DFT results

| formula | case | method | remark | result |
|---|---|---|---|---|
| Ru(c-C(CHCH$_3$)CHCHCHCHCH)(CH$_2$CHCHCH$_2$)* → Ru(CH$_2$CHCHCH$_2$)* + c-C(CHCH$_3$)CHCHCHCHCH* on Ru(0001) | - | harmonic transition-state theory on RPBE//rev-vdW-DF2 | an adsorbate's ring lies on the surface, and has nearly left its metal; the saddle has no imaginary mode on a rigid slab; the barrier may be too low, as DFT didn't follow the whole path | lg(k$_{fwd}$/s⁻¹) at 200 °C 9.2; lg(k$_{fwd}$/s⁻¹) at 300 °C 9.9; lg(k$_{fwd}$/s⁻¹) at 400 °C 10.4 |
| reaction Rh(CH2CHCHCH2)(Cp)* → Rh(Cp)* + CH2CHCHCH2* on Rh(111) precovered with 5.7 NH per nm² | 1.57 nm² cell | harmonic transition-state theory on r2SCAN+rVV10//rev-vdW-DF2 | the same calculation in rev-vdW-DF2 missed its lab check on clean surfaces' barriers; an adsorbate's ring lies on the surface, and has nearly left its metal; an adsorbed state may be short-lived; the barrier may be too high, as the path starts above the reactants' lowest state; the saddle has no imaginary mode on a rigid slab; DFT didn't follow the whole path; the slab's lower magnetic state isn't used; may be too fast, as any rise to the separated fragments isn't counted | lg(k$_{fwd}$/s⁻¹) at 200 °C 2.6; lg(k$_{fwd}$/s⁻¹) at 300 °C 4.4; lg(k$_{fwd}$/s⁻¹) at 400 °C 5.7 |
| surface reaction Mo(C$_6$H$_6$)$_2$(ads) → Mo(C$_6$H$_6$)(ads) + C$_6$H$_6$(ads) on NH-covered Mo(321) (10.8 NH per nm²) | 1.67 nm² cell | harmonic transition-state theory on optB88-vdW//rev-vdW-DF2 | the same calculation in rev-vdW-DF2 missed its lab check on clean surfaces' barriers; an adsorbed state may be short-lived; it may split as it lands; a lower path may have been missed; may be too fast, as any rise to the separated fragments isn't counted | lg(k$_{fwd}$/s⁻¹) at 200 °C 1.2; lg(k$_{fwd}$/s⁻¹) at 300 °C 3.1; lg(k$_{fwd}$/s⁻¹) at 400 °C 4.4 |
| the reaction Ir(CH2CHCHCH2)(Cp)* → Ir(Cp)* + CH2CHCHCH2* on Ir(211) precovered with 1.6 (Cp) per nm² | 1.82 nm² cell | harmonic transition-state theory on r2SCAN+rVV10//rev-vdW-DF2 | the same calculation in rev-vdW-DF2 missed its lab check on clean surfaces' barriers; the barrier may be too high, as the path starts above the reactants' lowest state; may be too fast, as any rise to the separated fragments isn't counted | lg(k$_{fwd}$/s⁻¹) at 200 °C 4.6; lg(k$_{fwd}$/s⁻¹) at 300 °C 6.0; lg(k$_{fwd}$/s⁻¹) at 400 °C 7.0; log10 of the reactive sticking probability at 300 °C, assuming no blocking by the layer 0.0 |